| crystal | space group | theory | result |
|---|---|---|---|
| Fe3Rh3Si2 | R3m, No. 160 | r2SCAN meta-GGA | average Bader volume per Fe atom 10.2 Å^3; average Bader volume per Rh atom 15.6 Å^3; average Bader volume per Si atom 11.6 Å^3 |
| Ti2Ni4Cu3 | P-3m1, No. 164 | r2SCAN meta-GGA | average Bader volume per Ti atom 9.2 Å^3; average Bader volume per Ni atom 12.9 Å^3; average Bader volume per Cu atom 12.1 Å^3 |
| Ac | Fm-3m | r2SCAN meta-GGA | average Bader volume per Ac atom 46.2 Å^3 |
| NdHg2 | P6/mmm, No. 191 | r2SCAN meta-GGA | average Bader volume per Nd atom 21.6 Å^3; average Bader volume per Hg atom 27.2 Å^3 |
| YNiBi | P6_3mc, No. 186 | r2SCAN meta-GGA | average Bader volume per Y atom 16.1 Å^3; average Bader volume per Ni atom 18.1 Å^3; average Bader volume per Bi atom 31.2 Å^3 |
| CaMg3O4 | Pmmm, No. 47 | r2SCAN meta-GGA | average Bader volume per Ca atom 10.2 Å^3; average Bader volume per Mg atom 4.8 Å^3; average Bader volume per O atom 14.9 Å^3 |
| Ni8Pt | I4/mmm, No. 139 | r2SCAN meta-GGA | average Bader volume per Ni atom 10.5 Å^3; average Bader volume per Pt atom 16.3 Å^3 |
| Sc5HfN4 | C2/m, No. 12 | r2SCAN meta-GGA | average Bader volume per Sc atom 12.2 Å^3; average Bader volume per Hf atom 11.2 Å^3; average Bader volume per N atom 14.2 Å^3 |
| Ag14ZnAl | Amm2 | r2SCAN meta-GGA | average Bader volume per Ag atom 17.5 Å^3; average Bader volume per Zn atom 14.3 Å^3; average Bader volume per Al atom 12.3 Å^3 |
| Li2CaNpF8 | C2 | r2SCAN+U | average Bader volume per Li atom 3.1 Å^3; average Bader volume per Ca atom 11.2 Å^3; average Bader volume per Np atom 15.1 Å^3; average Bader volume per F atom 14.4 Å^3 |
| HfAsSe | Immm | r2SCAN meta-GGA | average Bader volume per Hf atom 13.3 Å^3; average Bader volume per As atom 22.9 Å^3; average Bader volume per Se atom 24.3 Å^3 |
| RbPaI6 | C2/m | r2SCAN+rVV10 | average Bader volume per Rb atom 33.1 Å^3; average Bader volume per Pa atom 20.7 Å^3; average Bader volume per I atom 53.2 Å^3 |
| Cs5As2Cl2 | Cmce, No. 64 | r2SCAN+rVV10 | average Bader volume per Cs atom 39.8 Å^3; average Bader volume per As atom 42.6 Å^3; average Bader volume per Cl atom 38.6 Å^3 |
| Zr3C2 | C2/m, No. 12 | r2SCAN meta-GGA | average Bader volume per Zr atom 16.0 Å^3; average Bader volume per C atom 15.3 Å^3 |
| Y3Pd2Zn3 | P-62m | r2SCAN meta-GGA | average Bader volume per Y atom 16.1 Å^3; average Bader volume per Pd atom 25.3 Å^3; average Bader volume per Zn atom 22.9 Å^3 |
| Na6(PO4)2·H2O | C2/c | r2SCAN meta-GGA | average Bader volume per Na atom 8.3 Å^3; average Bader volume per H atom 1.6 Å^3; average Bader volume per P atom 2.8 Å^3; average Bader volume per O atom 17.0 Å^3 |
| C6H12N2S2 | P2_1/c, No. 14 | r2SCAN+rVV10 | average Bader volume per C atom 7.9 Å^3; average Bader volume per H atom 5.8 Å^3; average Bader volume per N atom 12.2 Å^3; average Bader volume per S atom 26.4 Å^3 |
| C8H6AgF6N4P | Fdd2, No. 43 | r2SCAN+rVV10 | average Bader volume per Ag atom 22.9 Å^3; average Bader volume per C atom 8.9 Å^3; average Bader volume per P atom 2.2 Å^3; average Bader volume per N atom 14.2 Å^3; average Bader volume per H atom 5.4 Å^3; average Bader volume per F atom 14.9 Å^3 |
| BaMg4Au | Pmma | r2SCAN meta-GGA | average Bader volume per Ba atom 33.1 Å^3; average Bader volume per Mg atom 18.3 Å^3; average Bader volume per Au atom 57.1 Å^3 |
| Ta3Mn2Ru | P4/mmm, No. 123 | r2SCAN meta-GGA | average Bader volume per Ta atom 14.2 Å^3; average Bader volume per Mn atom 13.6 Å^3; average Bader volume per Ru atom 18.0 Å^3 |
| CuScAs2O7 | C2 | r2SCAN meta-GGA | average Bader volume per Cu atom 13.2 Å^3; average Bader volume per Sc atom 8.3 Å^3; average Bader volume per As atom 7.6 Å^3; average Bader volume per O atom 14.6 Å^3 |
| K2CrPN4 | I-4, No. 82 | r2SCAN meta-GGA | average Bader volume per K atom 18.3 Å^3; average Bader volume per Cr atom 8.1 Å^3; average Bader volume per P atom 3.5 Å^3; average Bader volume per N atom 16.4 Å^3 |
| Gd(OH)2Cl | Pnma, No. 62 | r2SCAN+rVV10 | average Bader volume per Gd atom 14.4 Å^3; average Bader volume per O atom 13.2 Å^3; average Bader volume per H atom 2.1 Å^3; average Bader volume per Cl atom 26.6 Å^3 |
| CaNiIn | Pnma, No. 62 | r2SCAN meta-GGA | average Bader volume per Ca atom 14.6 Å^3; average Bader volume per Ni atom 21.1 Å^3; average Bader volume per In atom 27.9 Å^3 |
| CrMn2 | P6_3/mmc, No. 194 | r2SCAN meta-GGA | average Bader volume per Cr atom 14.3 Å^3; average Bader volume per Mn atom 14.5 Å^3 |
| Cs3WS4 | Pnma, No. 62 | r2SCAN+rVV10 | average Bader volume per Cs atom 38.2 Å^3; average Bader volume per W atom 16.2 Å^3; average Bader volume per S atom 36.3 Å^3 |
| Tl4OBrF | P2_1/m, No. 11 | r2SCAN+rVV10 | average Bader volume per Tl atom 30.7 Å^3; average Bader volume per O atom 15.1 Å^3; average Bader volume per Br atom 34.7 Å^3; average Bader volume per F atom 15.5 Å^3 |
| Mg7In4Sn | P-3m1, No. 164 | r2SCAN meta-GGA | average Bader volume per Mg atom 13.0 Å^3; average Bader volume per In atom 37.9 Å^3; average Bader volume per Sn atom 37.8 Å^3 |
| Y2ZnPdO6 | P2_1/c, No. 14 | r2SCAN meta-GGA | average Bader volume per Y atom 12.1 Å^3; average Bader volume per Zn atom 8.2 Å^3; average Bader volume per Pd atom 10.7 Å^3; average Bader volume per O atom 11.9 Å^3 |
| Ca5Pd3 | I4/mcm, No. 140 | r2SCAN meta-GGA | average Bader volume per Ca atom 16.6 Å^3; average Bader volume per Pd atom 41.5 Å^3 |
| RbCaBi | P4/nmm, No. 129 | r2SCAN+rVV10 | average Bader volume per Rb atom 35.0 Å^3; average Bader volume per Ca atom 17.3 Å^3; average Bader volume per Bi atom 72.9 Å^3 |
| Na4PbGe2Se6 | C2, No. 5 | r2SCAN+rVV10 | average Bader volume per Na atom 9.8 Å^3; average Bader volume per Pb atom 26.5 Å^3; average Bader volume per Ge atom 16.4 Å^3; average Bader volume per Se atom 38.5 Å^3 |